HSE06 on r2SCAN geometries run on amorphous oxide with a metal composition of In:Ga:Zn = 1:3:2, In atom (neighbours O at 2.08, 2.12, 2.13, 2.16 and 2.28 Å; nearest metal Ga at 3.09 Å; 2.58 Å from the defect) at interstitial H (charge +1; as a hydroxyl; nearest metals Ga at 2.4 Å, Zn at 2.6 Å, In at 2.6 Å, Ga at 2.7 Å and Zn at 2.9 Å) (remark: such values missed their lab check, which had only other elements; a learned potential made the glass) finished: QCC C_Q for In-115 = 303 MHz, η (EFG) = 0.12
r²SCAN run on amorphous oxide with a metal composition of In:Ga:Zn = 4:1:1, In atom (bonded to 4 O; to 5 O without the defect; 2.38 Å from the defect) at an O vacancy (charge 0; the missing O was bonded to 2 In, 1 Ga and 1 Zn; nearest metals Ga at 1.3 Å, In at 2.0 Å, In at 2.4 Å, Zn at 2.5 Å and In at 3.5 Å) (remark: such values missed their lab check, which had only other elements; a learned potential made the glass) finished: QCC C_Q for In-115 = 302 MHz, η (EFG) = 0.37
HSE06 on r2SCAN geometries run on amorphous InGaZnO4 (cooled at 270 K/ps), In atom (with a share of the trapped electrons; neighbours O at 2.13, 2.21, 2.25, 2.55 and 2.56 Å; nearest metal Ga at 2.62 Å; 2.05 Å from the defect) at an O vacancy holding one H (charge -1; as H on metal; the missing O was bonded to 1 In, 1 Ga and 2 Zn; nearest metals Zn at 1.8 Å, In at 2.0 Å, Ga at 2.2 Å, Zn at 2.3 Å and In at 3.4 Å) (remark: such values missed their lab check, which had only other elements; a learned potential made the glass; it may ionize in a larger cell; metals trap two of the electrons, and in HSE06 such forms are almost never as stable as charge +1; includes a lasting rearrangement of the glass) finished: QCC C_Q for In-115 = -443 MHz, η (EFG) = 0.16
LAK on r2SCAN geometries run on amorphous oxide with a metal composition of In:Ga:Zn = 5:1:3, In atom (bonded to 5 O; to 6 O without the defect; 3.88 Å from the defect) at an O vacancy holding two H (charge 0; as two H on metals; the missing O was bonded to 3 In and 1 Zn; nearest metals In at 1.9 Å, In at 2.5 Å, In at 2.5 Å, Zn at 2.6 Å and In at 3.6 Å) (remark: such values missed their lab check, which had only other elements; a learned potential made the glass) finished: QCC C_Q for In-115 = -321 MHz
HSE06 on r2SCAN geometries run on amorphous oxide with a metal composition of In:Ga:Zn = 3:1:2, In atom (bonded to 4 O; 3.50 Å from the defect) at interstitial H (charge +1; as a hydroxyl; nearest metals Ga at 2.7 Å, In at 2.8 Å, In at 2.8 Å, In at 2.8 Å and Zn at 2.9 Å) (remark: such values missed their lab check, which had only other elements; a learned potential made the glass; includes a lasting rearrangement of the glass) finished: QCC C_Q for In-115 = 196 MHz
r²SCAN run on In-Zn-O in the amorphous phase (In:Zn at. ratio 1:1), In atom (bonded to 6 O at 2.16 to 2.38 Å), defect-free quenched configuration #3 (remark: such values missed their lab check, which had only other elements; a learned potential made the glass) finished: QCC C_Q for In-115 = -145 MHz, η (EFG) = 0.85
HSE06 on r2SCAN geometries run on amorphous In-Ga-Zn oxide (In:Ga:Zn = 1:1:2), In atom (bonded to 5 O; 2.96 Å from the defect) at interstitial H (charge -1; as a hydroxyl; nearest metals Ga at 2.4 Å, In at 2.7 Å, In at 2.8 Å, Zn at 3.0 Å and In at 3.0 Å) (remark: such values missed their lab check, which had only other elements; a learned potential made the glass; it may ionize in a larger cell; metals trap two of the electrons, and in HSE06 such forms are almost never as stable as charge +1; includes a lasting rearrangement of the glass) finished: QCC C_Q for In-115 = -234 MHz
r²SCAN run on amorphous In-Ga oxide (In:Ga = 2:1), In atom (bonded to 4 O; 3.40 Å from the defect) at an O vacancy holding two H (charge 0; as two H on metals; the missing O was bonded to 3 In and 1 Ga; nearest metals Ga at 1.9 Å, In at 2.2 Å, In at 2.3 Å, In at 2.5 Å and In at 3.4 Å) (remark: such values missed their lab check, which had only other elements; a learned potential made the glass) finished: QCC C_Q for In-115 = 114 MHz, η (EFG) = 0.83